compound & space group & system & theory & result \\
\hline
ScGaAl2N4 & Pm & +4.5% biaxial strain in the (010) plane, other dimensions held & DFT-PBEsol & m$_{e}$* 0.28 m_e \\
KBaTi2O6 & P4/mmm & +2.4% biaxial strain in the (001) plane & WC & calculated band gap 0.00 eV \\
Ba$_{2}$SrTi$_{3}$O$_{9}$ & P4mm & +2.4% (001) biaxial strain & DFT-r2SCAN & calculated direct gap E$_{g}$,dir 2.340 eV \\
IrNi$_{3}$Ge$_{2}$Si$_{2}$ & Pm & +2% (001) biaxial strain & MACE-MPA-0 (machine-learned potential) & average volume per atom 13.8 Å3/atom \\